Simulation summary

| crystal | symmetry | system | theory | result |
|---|---|---|---|---|
| palladium gold telluride (Pd₅Au₂Te) | I4/mmm | - | PET-OMAD-S (machine-learned potential) | G_VRH 39.32 GPa; Hill Young's modulus EH 109.1 GPa; elastic modulus C11 206.9 GPa; elastic modulus C12 124.5 GPa; elastic modulus C13 151.0 GPa; elastic modulus C33 193.1 GPa |
| platinum tantalum sulfide (PtTa₂S₆) | C2/m | 2D form, 2-layer-thick film | r2SCAN+D3(BJ) | vacuum work function 5.65 eV |